amorphous silicon oxycarbide with 9% C and no H (modelled as Si42C10O64), reaction Si-C + CH3OH → Si-OCH3 + H-C of one molecule with one Si-C bond, at one 1.97 Å bond picked for a low product, with the attacked Si bonded to 3 O and 1 C, and the leaving C to 4 Si at angles of 100°, 110° and 111° to the bond / r²SCAN+rVV10 (remark: not checked against measurements; the glass is a bond-switching model; other bonds change too) / E(pre-reaction complex) − E(empty glass) − E(free molecule) -0.62 eV
amorphous Y2Si2O7, reaction Y-O + NH3 → Y-NH2 + H-O of one molecule with one Y-O bond, at one 2.37 Å bond picked as typical, with the attacked Y bonded to 7 O, and the leaving O to 1 Si and 2 Y at angles of 87° and 129° to the bond / PBE0-D3(BJ) on r²SCAN+rVV10 geometries (remark: not checked against measurements; a learned potential made the glass; other bonds change too; the search is unsure in glasses with a metal) / E(pre-reaction complex) − E(empty glass) − E(free molecule) 1.66 eV
amorphous GeS2, reaction S-S + HBr → S-Br + H-S of one molecule with one S-S bond, at one 2.06 Å bond picked as typical, with the attacked S bonded to 2 S, and the leaving S to 1 S and 1 Ge at an angle of 96° to the bond / rev-vdW-DF2 on r²SCAN+rVV10 geometries (remark: not checked against measurements; a learned potential made the glass) / E(pre-reaction complex) − E(empty glass) − E(free molecule) -0.08 eV
Si₄O₅N₂ in non-crystalline form, reaction Si-N + HCl → Si-Cl + H-N of one molecule with one Si-N bond, single representative site, d(Si–N) = 1.71 Å, attacked Si coordination: 1 O + 3 N, leaving N coordination: 3 Si, ∠Si–N–Si = 113° and 119° to the breaking bond / PBE0-D3(BJ) on r²SCAN+rVV10 geometries (remark: not checked against measurements; a learned potential made the glass) / E(pre-reaction complex) − E(empty glass) − E(free molecule) 0.05 eV
amorphous As2Se3, reaction Se-Se + HF → Se-F + H-Se of one molecule with one Se-Se bond, at one 2.35 Å bond picked for a low transition state, with the attacked Se bonded to 1 Se and 1 As, and the leaving Se to 1 Se and 1 As at an angle of 92° to the bond / r²SCAN+rVV10 (remark: not checked against measurements; a learned potential made the glass) / E(pre-reaction complex) − E(empty glass) − E(free molecule) -0.45 eV
organosilicate glass (SiCOH) with CH3/Si = 1/3 (Si₃₀C₁₀O₅₅H₃₀ model), reaction Si-O + CH3OH → Si-OCH3 + H-O of one molecule with one Si-O bond, one site selected for low final-state energy, d(Si–O) = 1.63 Å, ∠Si–O–Si = 151°, attacked Si with 3 O and 1 C neighbors, leaving O with 2 Si / rev-vdW-DF2 on r²SCAN+rVV10 geometries (remark: not checked against measurements; the glass is a bond-switching model) / E(pre-reaction complex) − E(empty glass) − E(free molecule) -0.09 eV
LaAlO₃ in non-crystalline form, reaction La-O + CH3OH → La-OCH3 + H-O of one molecule with one La-O bond, at one typical 2.68 Å bond of the attacked LaO6 unit, leaving-group O attached to 1 Al and 3 La, its other bonds at 92°, 100° and 141° to this one / r²SCAN on r²SCAN+rVV10 geometries (remark: not checked against measurements; a learned potential made the glass; other bonds change too; the search is unsure in glasses with a metal) / E(pre-reaction complex) − E(empty glass) − E(free molecule) 2.30 eV
borophosphosilicate glass (BPSG) with 3 B and 2 P atoms per 14 Si atoms (Si₂₈B₆P₄O₇₅ cell), reaction Si-O + HBr → Si-Br + H-O of one molecule with one Si-O bond, single reaction site chosen for low E_product, 1.6 Å bond, first shell of attacked Si: 4 O, of leaving O: 1 B and 1 Si, θ(Si–O–B) = 140° / rev-vdW-DF2 on r²SCAN+rVV10 geometries (remark: not checked against measurements; the glass is a bond-switching model) / E(pre-reaction complex) − E(empty glass) − E(free molecule) -0.24 eV